{"compound": "clean CoSi2(111) with the surface stacking sequence Si/Co/Si", "system": "surface Co atom (bonded to 7 Si, and to P of the adsorbate; 0.4 Å below the adsorbate-free surface's top heavy atom) beside intact adsorbed PH3, adsorbed at a surface density of 0.91 × 10¹⁴ per cm²", "method": "r2SCAN ΔSCF on r2SCAN+rVV10 geometries", "remark": "its lab check passed, but had no case like this; its calibration, in a metal, may not carry over", "Co 2p3/2 XPS peak position on a Fermi-referenced binding-energy scale calibrated with one measured line [eV]": 778.60}
{"compound": "bare Co(0001) slab", "system": "surface Co atom (bonded to 9 Co, and to O of the adsorbate; 0.1 Å above the adsorbate-free surface's top heavy atom; one of 3 alike) beside reacted MoO2Cl2 (split into ClMoO2 (on Co) and Cl (on Co)), adsorbed at a surface density of 1.19 × 10¹⁴ per cm²", "method": "r2SCAN ΔSCF on r2SCAN+rVV10 geometries", "remark": "its lab check passed, but had no case like this; its calibration, in a metal, may not carry over; other products may be lower; about the mean of a spin-split line", "Co 2p3/2 XPS peak position on a Fermi-referenced binding-energy scale calibrated with one measured line [eV]": 778.27}